- TaTiN<sub>2</sub> (I4<sub>1</sub>/amd), Sb interstitial migration, ordered phase of the alloy: PBEsol on r2SCAN geometries (remark: not checked against measurements) migration barrier (along [100]) 2.37 eV, migration barrier (in all three dimensions) 2.37 eV, solution energy at the highest saddle (against bulk Sb) 15.25 eV, energy of the true interstitial above the lowest form, where it takes a host atom's site 1.65 eV, migration barrier as a true interstitial, never resting on a host atom's site 1.47 eV
- gallium(III) nitride (GaN), P–F defect pair (P<sub>N</sub>–F<sub>i</sub>), μ<sub>tot</sub>(q = +2) = 1 μB, μ<sub>tot</sub>(q = +1) = 0 μB, q = +1 in a metastable atomic configuration: HISS + one-dimensional multiphonon theory with HSE06 coupling (remark: it has rearranged away from the named sites; one charge is never the lowest (negative U); depends on where the coupling is taken; such values missed their lab check badly, and real capture can be far faster) direct multiphonon capture cross-section at 300 K (hole capture at charge +1) 1.3e-22 cm²
- Al(CH3)2 adsorbed on Al-terminated γ-TiAl(110) precovered with 4.4 N(CH3)2 per nm², simulation cell of 1.37 nm² in the surface plane: optB88-vdW//rev-vdW-DF2 (remark: the same calculation in rev-vdW-DF2 missed its lab check on clean surfaces; the layer rearranges into a higher form than its reference, and a lower one may exist; an adsorbed state may be short-lived) change in adsorption energy from the clean surface (positive if weaker) 0.22 eV
- the aqueous cleavage of the Si-Si bond of SiH(SiH3)(OH)-SiH3 (a cluster model of silicon) by HF2⁻ with NH4⁺, 3 further explicit waters, etchant at 1 mol/L, its parts already together, associative path: r2SCAN-D4/SMD//B3LYP-D4 (remark: this method missed its lab check) Gibbs energy of the reactant complex relative to the separated reactants (25 °C) 17.6 kJ/mol, Gibbs energy of the first transition state relative to the separated reactants (Si-F forms and 2 H transfers, 25 °C) 55.1 kJ/mol, Gibbs energy of the intermediate relative to the separated reactants (adduct, 25 °C) 40.0 kJ/mol, Gibbs energy of the second transition state relative to the separated reactants (Si-Si breaks and 3 H transfers, 25 °C) 78.5 kJ/mol, Gibbs energy of the product complex relative to the separated reactants (25 °C) -89.0 kJ/mol